Q: What does DFT-PBEsol give for trigonal Cu3KO2 (space group P-3m1, no. 164)?
A: The bulk modulus B0 is 20 GPa.

Q: What does DFT-PBEsol give for trigonal Nb2InK3O8 (space group P-3m1, no. 164)?
A: The C13 is 13.34 GPa, the C33 is 101.5 GPa, the C44 is 14.08 GPa, the ν_VRH is 0.268, the longitudinal wave speed cL in a polycrystal is 4.514 km/s and the aggregate shear-wave velocity VS is 2.543 km/s.

Task: estimate the evGW@r²SCAN result for Tl2ZrBr5I (space group I4mm) (on the lattice of Cs2ZrBr5I).
Answer: computed minimum vertical band gap 5.028 eV

Q: What does WC give for SbAuNiSn (space group P3m1)?
A: The computed band-gap energy is 0.0 eV.

Q: What does DFT-PBEsol give for V2CuRuNi2Ga2 (space group C222)?
A: The lattice parameter a is 5.359 Å, the length of lattice vector b is 6.846 Å, the c lattice constant is 5.380 Å, the density is 8.805 g/cc and the average nearest-neighbor distance is 2.513 Å.

Q: What does DFT-r2SCAN give for tetragonal Be2CaN2 (space group I4/mcm, no. 140)?
A: The Voigt–Reuss–Hill shear modulus is 71.75 GPa, the Young's modulus (Voigt–Reuss–Hill average) is 179.6 GPa, the C11 is 296.5 GPa, the C12 is 223.4 GPa and the C13 is 24.71 GPa.

Task: estimate the DFT-r2SCAN result for orthorhombic PtCoW (space group Imm2, no. 44).
Answer: lowest optical-branch frequency at the BZ center (negative for an imaginary mode) 120.0 1/cm

Task: estimate the HSE03 result for cubic Sc6SiGeC2 (space group Fm-3m, no. 225) (under biaxial strain of +1.6% in the (001) plane).
Answer: computed band-gap energy 0.0 eV

Task: estimate the SevenNet-0+D3(BJ) (machine-learned potential) result for monoclinic Ga2ZnSrO5 (space group C2, no. 5).
Answer: cell volume per atom 13 Å^3/atom

Q: What does DFT-PBEsol give for monoclinic Au2AgRbSe2 (space group C2/m, no. 12)?
A: The computed band-gap energy is 1.1 eV.

Task: estimate the rev-vdW-DF2 result for monoclinic Ga2Si2O7 (space group C2/m, no. 12).
Answer: cell volume per atom 11 Å^3/atom

Task: estimate the DFT-PBEsol result for Ti7Ge (space group Pm-3) (on the lattice of V7Ge) (remark: without LO-TO splitting).
Answer: maximum zone-center phonon frequency (no LO-TO splitting) 323 1/cm

Task: estimate the DFT-PBEsol result for trigonal YCaNaF6 (space group P3, no. 143).
Answer: E_form -3.8 eV atom⁻¹

Q: What does DFT-HSE06 give for Mg5Zn2O7 (space group I4/mmm) (at 10 GPa)?
A: The computed band-gap energy is 4.7 eV.

Q: What does v2-sregTM give for NbNiPt (space group C2/c) (+4.5% biaxial strain in the (001) plane, other dimensions held)?
A: The DOS near EF (about ±0.2 eV) is 0.768 states/eV per atom.

Task: estimate the rVV10 result for trigonal PtHf2Se6 (space group P-3m1, no. 164) (constrained to the Hf2PtS6 lattice).
Answer: DOS near EF (about ±0.2 eV) 0.161 states/eV per atom

Q: What does HISS give for triclinic ZnBeGe2Sb3P (space group P1, no. 1) (constrained to the BeZnSi2Sb3P lattice)?
A: The computed band-gap energy is 0.8 eV.

Q: What does DFT-PBEsol give for tetragonal FeTi4 (space group I4/m, no. 87)?
A: The lowest optical-branch frequency at the BZ center (negative for an imaginary mode) is 94.20 1/cm.

Task: estimate the mTASK result for tetragonal AlGaPbTe4 (space group P4/nbm, no. 125).
Answer: average electron effective mass 0.11 m_e

Task: estimate the PET-OMAD-S (machine-learned potential) result for tetragonal Ag2MgSiS4 (space group P-42m, no. 111) (remark: without LO-TO splitting).
Answer: maximum zone-center phonon frequency (no LO-TO splitting) 484 1/cm

Task: estimate the DFT-r2SCAN result for orthorhombic Al2RhRu2Ti (space group Cmmm, no. 65) (under uniaxial strain of +2.4% in the [010] direction).
Answer: cell volume per atom 14 Å^3/atom

Task: estimate the DFT-PBEsol result for MgGa2GeN4 (space group I-42m) (remark: doubtful: two programs disagree under PBEsol).
Answer: signed birefringence (nε − nω) 0.036

Q: What does HISS+SOC give for monoclinic ZnBa2O2Cl2 (space group C2/m, no. 12)?
A: The Voigt–Reuss–Hill shear modulus is 19.08 GPa, the Young's modulus (Voigt–Reuss–Hill average) is 49.47 GPa, the ν_VRH is 0.296, the longitudinal wave speed cL in a polycrystal is 3.811 km/s, the aggregate shear-wave velocity VS is 2.051 km/s and the θD from elastic constants is 239.1 K.

Task: estimate the DFT-r2SCAN result for A15 AuTa3 (space group Pm-3n, no. 223).
Answer: bulk modulus B0 217 GPa

Task: estimate the TM result for cubic AgCuZrMg (space group F-43m, no. 216).
Answer: computed band-gap energy 0.0 eV

Task: estimate the DFT-PBEsol result for cubic SnNi4SiO8 (space group F-43m, no. 216).
Answer: Voigt–Reuss–Hill shear modulus 53.89 GPa, Young's modulus (Voigt–Reuss–Hill average) 148.0 GPa, maximum zone-centre vibrational frequency of the computational cell 727.7 1/cm, largest local magnetic moment (spin contribution) 1.557 μB, energy relative to the composition-weighted average of Ni2SiO4 and Ni2SnO4 in their Fd-3m forms 20.82 meV per atom and ν_VRH 0.373

Task: estimate the DFT-PBEsol result for triclinic RbAsCl3F (space group P1, no. 1).
Answer: bulk modulus B0 9 GPa

Task: estimate the r²SCAN+D3(BJ)-ATM result for orthorhombic Rb3ClI2 (space group Immm, no. 71).
Answer: static dielectric constant 6

Task: estimate the WC result for monoclinic Hg3ZnMg2Se3Te3 (space group Cm, no. 8).
Answer: computed band-gap energy 0.0 eV

Task: estimate the DFT-r2SCAN result for hexagonal AuSrP (space group P-6m2, no. 187) (remark: without LO-TO splitting).
Answer: maximum zone-center phonon frequency (no LO-TO splitting) 218 1/cm

Task: estimate the DFT-PBEsol result for K3AlGa2Sb3H3 (space group Cm).
Answer: average electron effective mass 0.10 m_e

Task: estimate the DFT-HSE06 result for orthorhombic CdNa2SiS2Se2 (space group Fmm2, no. 42).
Answer: cell volume per atom 26 Å^3/atom